{"formula": "SnS(100) [Pnma]/CuNbO3(021) [C2/m] interface", "xc": "r²SCAN+rVV10 with HSE06 band edges", "remark": "this method missed its lab check", "conduction band lineup (SnS measured from CuNbO3) [eV]": -0.04}
{"formula": "Se(10-10) [P3121]/BiOF(001) [P4/nmm] interface", "xc": "r²SCAN+rVV10 with HSE06 band edges", "remark": "this method missed its lab check", "conduction band lineup (Se measured from BiOF) [eV]": -0.65}
{"formula": "PbSe(100) [Fm-3m]/GdInO3(10-10) [P63cm] interface", "xc": "r²SCAN+rVV10 with HSE06 band edges", "remark": "4f levels left out; this method missed its lab check", "conduction band lineup (PbSe measured from GdInO3) [eV]": -0.71}
{"formula": "PbBr2(001) [Pnma]/KLaTe2(0001) [R-3m] interface", "xc": "r²SCAN+rVV10 with HSE06 band edges", "remark": "this method missed its lab check", "conduction band lineup (PbBr2 measured from KLaTe2) [eV]": -1.54}
{"formula": "HfO2(001) [Pbca]/Bi12SiO20(100) [I23] interface", "xc": "r²SCAN+rVV10 with HSE06 band edges", "remark": "this method missed its lab check", "conduction band lineup (HfO2 measured from Bi12SiO20) [eV]": 1.53}
{"formula": "Dy2O2Te(103) [I4/mmm]/Bi2O2Te(103) [I4/mmm] interface", "xc": "r²SCAN+rVV10 with HSE06 band edges", "remark": "4f levels left out", "conduction band lineup (Dy2O2Te measured from Bi2O2Te) [eV]": 1.38}
{"formula": "PbSe(100) [Fm-3m]/HfO2(111) [Fm-3m] interface", "xc": "r²SCAN+rVV10 with HSE06 band edges", "remark": "this method missed its lab check", "conduction band lineup (PbSe measured from HfO2) [eV]": -2.47}
{"formula": "I-43d Bi4Si3O12(110) on Ia-3 In2O3(110)", "xc": "r²SCAN+rVV10 with HSE06 band edges", "remark": "this method missed its lab check", "conduction band lineup (Bi4Si3O12 measured from In2O3) [eV]": 2.85}
{"formula": "ZnSb(010) [Pbca]/CuGaSe2(101) [I-42d] interface", "xc": "r²SCAN+rVV10 with HSE06 band edges", "remark": "this method missed its lab check", "conduction band lineup (ZnSb measured from CuGaSe2) [eV]": -0.28}
{"formula": "AgAlSe2(101) [I-42d]/PbSe(100) [Fm-3m] interface", "xc": "r²SCAN+rVV10 with HSE06 band edges", "remark": "this method missed its lab check", "conduction band lineup (AgAlSe2 measured from PbSe) [eV]": 1.63}
{"formula": "R-3m Bi2GeTe4(0001) on Fm-3m PbF2(111)", "xc": "r²SCAN+rVV10 with HSE06 band edges", "remark": "this method missed its lab check", "conduction band lineup (Bi2GeTe4 measured from PbF2) [eV]": -2.59}
{"formula": "BaTiO3(11-20) [R3m]/Bi2O2Se(103) [I4/mmm] interface", "xc": "r²SCAN+rVV10 with HSE06 band edges", "conduction band lineup (BaTiO3 measured from Bi2O2Se) [eV]": 0.99}
{"formula": "InNbO4(110) [P2/c]/PbS(110) [Fm-3m] interface", "xc": "r²SCAN+rVV10 with HSE06 band edges", "remark": "this method missed its lab check", "conduction band lineup (InNbO4 measured from PbS) [eV]": 1.28}
{"formula": "KBiS2(10-14) [R-3m]/SiO2(100) [I-42d] interface", "xc": "r²SCAN+rVV10 with HSE06 band edges", "remark": "this method missed its lab check", "conduction band lineup (KBiS2 measured from SiO2) [eV]": -2.48}
{"formula": "ZrO2(100) [Pca21]/GeSb2Te4(0001) [R-3m] interface", "xc": "r²SCAN+rVV10 with HSE06 band edges", "remark": "this method missed its lab check", "conduction band lineup (ZrO2 measured from GeSb2Te4) [eV]": 2.20}
{"formula": "Bi4Si3O12(110) [I-43d]/BaPdS2(010) [Cmcm] interface", "xc": "r²SCAN+rVV10 with HSE06 band edges", "remark": "this method missed its lab check", "conduction band lineup (Bi4Si3O12 measured from BaPdS2) [eV]": 1.07}
{"formula": "Cu2ZnSiTe4(001) [I-42m]/Pb2ZrTiO6(110) [I4mm] [perovskite (100)] interface", "xc": "r²SCAN+rVV10 with HSE06 band edges", "remark": "this method missed its lab check", "conduction band lineup (Cu2ZnSiTe4 measured from Pb2ZrTiO6) [eV]": -0.78}
{"formula": "F-43m GaP(110) on I4/mmm Bi2O2Se(103)", "xc": "r²SCAN+rVV10 with HSE06 band edges", "conduction band lineup (GaP measured from Bi2O2Se) [eV]": 1.82}
{"formula": "CaO(100) [Fm-3m]/PbBrF(001) [P4/nmm] interface", "xc": "r²SCAN+rVV10 with HSE06 band edges", "remark": "this method missed its lab check", "conduction band lineup (CaO measured from PbBrF) [eV]": 4.54}
{"formula": "Cmc21 Bi2SiO5(100) on F-43m CuCl(100)", "xc": "r²SCAN+rVV10 with HSE06 band edges", "remark": "this method missed its lab check", "conduction band lineup (Bi2SiO5 measured from CuCl) [eV]": -1.46}
{"formula": "LaAlO3(110) [Pm-3m]/Bi4Si3O12(110) [I-43d] interface", "xc": "r²SCAN+rVV10 with HSE06 band edges", "remark": "this method missed its lab check", "conduction band lineup (LaAlO3 measured from Bi4Si3O12) [eV]": 0.42}
{"formula": "Bi12GeO20(110) [I23]/AlInAs2(112) [P-4m2] [zincblende (110)] interface", "xc": "r²SCAN+rVV10 with HSE06 band edges", "conduction band lineup (Bi12GeO20 measured from AlInAs2) [eV]": -0.36}
{"formula": "P21/c La2SiO5(010) on Pnma BiF3(100)", "xc": "r²SCAN+rVV10 with HSE06 band edges", "remark": "this method missed its lab check", "conduction band lineup (La2SiO5 measured from BiF3) [eV]": 1.92}
{"formula": "Ag2BaGeS4(001) [I-42m]/CsPbF3(100) [Pm-3m] interface", "xc": "r²SCAN+rVV10 with HSE06 band edges", "remark": "this method missed its lab check", "conduction band lineup (Ag2BaGeS4 measured from CsPbF3) [eV]": -0.12}